First-principles data

scalar-relativistic r2SCAN gives a free pair of neutral iron and tellurium atoms (energetically lowest electronic state obtained) a HOMO eigenvalue at an interatomic distance of 0.7 Å of -4.74 eV, a HOMO eigenvalue at an interatomic distance of 0.8 Å of -5.23 eV, a HOMO eigenvalue at an interatomic distance of 0.9 Å of -6.28 eV, a HOMO eigenvalue at an interatomic distance of 1 Å of -5.27 eV, a HOMO eigenvalue at an interatomic distance of 1.1 Å of -5.33 eV and a HOMO eigenvalue at an interatomic distance of 1.2 Å of -4.81 eV.
scalar-relativistic r2SCAN predicts that a free pair of neutral fluorine and copper atoms (energetically lowest electronic state obtained) has a HOMO eigenvalue at an interatomic distance of 0.45 Å of -7.89 eV, a HOMO eigenvalue at an interatomic distance of 0.5 Å of -7.95 eV, a HOMO eigenvalue at an interatomic distance of 0.6 Å of -6.92 eV, a HOMO eigenvalue at an interatomic distance of 0.7 Å of -6.21 eV, a HOMO eigenvalue at an interatomic distance of 0.8 Å of -5.94 eV and a HOMO eigenvalue at an interatomic distance of 0.9 Å of -5.95 eV.
scalar-relativistic r2SCAN predicts that a free pair of neutral hydrogen and silicon atoms (energetically lowest electronic state obtained) has a HOMO eigenvalue at an interatomic distance of 0.6 Å of -5.17 eV, a HOMO eigenvalue at an interatomic distance of 0.7 Å of -4.98 eV, a HOMO eigenvalue at an interatomic distance of 0.8 Å of -4.89 eV, a HOMO eigenvalue at an interatomic distance of 0.9 Å of -4.83 eV, a HOMO eigenvalue at an interatomic distance of 1 Å of -4.80 eV and a HOMO eigenvalue at an interatomic distance of 1.1 Å of -4.79 eV.
scalar-relativistic r2SCAN predicts that a single gas-phase pair of neutral Cu atoms (energetically lowest electronic state obtained) has a HOMO eigenvalue at an interatomic distance of 0.6 Å of -6.91 eV, a HOMO eigenvalue at an interatomic distance of 0.7 Å of -6.86 eV, a HOMO eigenvalue at an interatomic distance of 0.8 Å of -5.31 eV, a HOMO eigenvalue at an interatomic distance of 0.9 Å of -5.25 eV, a HOMO eigenvalue at an interatomic distance of 1 Å of -4.86 eV and a HOMO eigenvalue at an interatomic distance of 1.1 Å of -4.00 eV.
scalar-relativistic r2SCAN predicts that a free pair of neutral silicon and lead atoms (energetically lowest electronic state obtained) has a HOMO eigenvalue at an interatomic distance of 0.25 Å of -2.47 eV, a HOMO eigenvalue at an interatomic distance of 0.3 Å of -3.43 eV, a HOMO eigenvalue at an interatomic distance of 0.35 Å of -1.71 eV, a HOMO eigenvalue at an interatomic distance of 0.4 Å of -1.62 eV, a HOMO eigenvalue at an interatomic distance of 0.45 Å of -2.58 eV and a HOMO eigenvalue at an interatomic distance of 0.5 Å of -2.59 eV.
scalar-relativistic r2SCAN gives an isolated pair of neutral Rb and Cd atoms (lowest electronic state found) a HOMO eigenvalue at an interatomic distance of 0.7 Å of -2.90 eV, a HOMO eigenvalue at an interatomic distance of 0.8 Å of -2.74 eV, a HOMO eigenvalue at an interatomic distance of 0.9 Å of -2.60 eV, a HOMO eigenvalue at an interatomic distance of 1 Å of -2.61 eV, a HOMO eigenvalue at an interatomic distance of 1.1 Å of -2.63 eV and a HOMO eigenvalue at an interatomic distance of 1.2 Å of -2.63 eV.
scalar-relativistic r2SCAN predicts that a single gas-phase pair of neutral Pt atoms (energetically lowest electronic state obtained) has a HOMO eigenvalue at an interatomic distance of 1 Å of -5.58 eV, a HOMO eigenvalue at an interatomic distance of 1.1 Å of -5.75 eV, a HOMO eigenvalue at an interatomic distance of 1.2 Å of -5.45 eV, a HOMO eigenvalue at an interatomic distance of 1.3 Å of -3.89 eV, a HOMO eigenvalue at an interatomic distance of 1.4 Å of -4.40 eV and a HOMO eigenvalue at an interatomic distance of 1.5 Å of -4.66 eV.
scalar-relativistic r2SCAN gives a free pair of neutral silicon and rhenium atoms (energetically lowest electronic state obtained) a HOMO eigenvalue at an interatomic distance of 0.25 Å of -5.13 eV, a HOMO eigenvalue at an interatomic distance of 0.3 Å of -3.55 eV, a HOMO eigenvalue at an interatomic distance of 0.35 Å of -3.11 eV, a HOMO eigenvalue at an interatomic distance of 0.4 Å of -3.27 eV, a HOMO eigenvalue at an interatomic distance of 0.45 Å of -5.15 eV and a HOMO eigenvalue at an interatomic distance of 0.5 Å of -4.75 eV.
scalar-relativistic r2SCAN gives a free pair of neutral cadmium and iridium atoms (energetically lowest electronic state obtained) a HOMO eigenvalue at an interatomic distance of 0.9 Å of -6.02 eV, a HOMO eigenvalue at an interatomic distance of 1 Å of -5.87 eV, a HOMO eigenvalue at an interatomic distance of 1.1 Å of -5.45 eV, a HOMO eigenvalue at an interatomic distance of 1.2 Å of -5.18 eV, a HOMO eigenvalue at an interatomic distance of 1.3 Å of -4.93 eV and a HOMO eigenvalue at an interatomic distance of 1.4 Å of -4.85 eV.
scalar-relativistic r2SCAN predicts that a free pair of neutral argon and manganese atoms (energetically lowest electronic state obtained) has a HOMO eigenvalue at an interatomic distance of 0.5 Å of -3.93 eV, a HOMO eigenvalue at an interatomic distance of 0.6 Å of -4.60 eV, a HOMO eigenvalue at an interatomic distance of 0.7 Å of -5.57 eV, a HOMO eigenvalue at an interatomic distance of 0.8 Å of -5.00 eV, a HOMO eigenvalue at an interatomic distance of 0.9 Å of -4.58 eV and a HOMO eigenvalue at an interatomic distance of 1 Å of -4.58 eV.
scalar-relativistic r2SCAN predicts that a free pair of neutral aluminum and selenium atoms (energetically lowest electronic state obtained) has a HOMO eigenvalue at an interatomic distance of 2 Å of -6.36 eV.
scalar-relativistic r2SCAN predicts that a free pair of neutral phosphorus and strontium atoms (energetically lowest electronic state obtained) has a HOMO eigenvalue at an interatomic distance of 1.1 Å of -1.94 eV, a HOMO eigenvalue at an interatomic distance of 1.2 Å of -2.84 eV, a HOMO eigenvalue at an interatomic distance of 1.3 Å of -2.88 eV, a HOMO eigenvalue at an interatomic distance of 1.4 Å of -2.94 eV, a HOMO eigenvalue at an interatomic distance of 1.5 Å of -3.01 eV and a HOMO eigenvalue at an interatomic distance of 1.6 Å of -2.88 eV.
scalar-relativistic r2SCAN predicts that a free pair of neutral chromium and cobalt atoms (energetically lowest electronic state obtained) has a HOMO eigenvalue at an interatomic distance of 1.1 Å of -3.59 eV, a HOMO eigenvalue at an interatomic distance of 1.2 Å of -3.65 eV, a HOMO eigenvalue at an interatomic distance of 1.3 Å of -3.70 eV, a HOMO eigenvalue at an interatomic distance of 1.4 Å of -3.70 eV, a HOMO eigenvalue at an interatomic distance of 1.5 Å of -2.78 eV and a HOMO eigenvalue at an interatomic distance of 1.6 Å of -3.05 eV.
scalar-relativistic r2SCAN predicts that a free pair of neutral neon and tantalum atoms (energetically lowest electronic state obtained) has a HOMO eigenvalue at an interatomic distance of 0.6 Å of -2.81 eV, a HOMO eigenvalue at an interatomic distance of 0.7 Å of -3.51 eV, a HOMO eigenvalue at an interatomic distance of 0.8 Å of -3.17 eV, a HOMO eigenvalue at an interatomic distance of 0.9 Å of -4.11 eV, a HOMO eigenvalue at an interatomic distance of 1 Å of -3.34 eV and a HOMO eigenvalue at an interatomic distance of 1.1 Å of -2.90 eV.
scalar-relativistic r2SCAN gives a free pair of neutral molybdenum and rhenium atoms (energetically lowest electronic state obtained) a HOMO eigenvalue at an interatomic distance of 0.8 Å of -3.48 eV, a HOMO eigenvalue at an interatomic distance of 0.9 Å of -3.49 eV, a HOMO eigenvalue at an interatomic distance of 1 Å of -3.39 eV, a HOMO eigenvalue at an interatomic distance of 1.1 Å of -3.33 eV, a HOMO eigenvalue at an interatomic distance of 1.2 Å of -3.42 eV and a HOMO eigenvalue at an interatomic distance of 1.3 Å of -3.47 eV.
scalar-relativistic r2SCAN gives a free pair of neutral titanium and krypton atoms (energetically lowest electronic state obtained) a HOMO eigenvalue at an interatomic distance of 1.2 Å of -3.66 eV, a HOMO eigenvalue at an interatomic distance of 1.3 Å of -3.00 eV, a HOMO eigenvalue at an interatomic distance of 1.4 Å of -2.69 eV, a HOMO eigenvalue at an interatomic distance of 1.5 Å of -3.06 eV, a HOMO eigenvalue at an interatomic distance of 1.6 Å of -3.10 eV and a HOMO eigenvalue at an interatomic distance of 1.8 Å of -3.29 eV.